Calculated properties

Within non-SCC DFTB+LJ (tight binding), a nanosheet of rhombohedral molybdenum disulfide (3L) is found to have an electron effective mass of 0.60 mₑ.
A nanosheet of Sn3S2Se4 in Cm, No. 8 (2L) was studied in r²SCAN+rVV10 (remark: doubtful), where its electron effective mass equals 0.33 mₑ.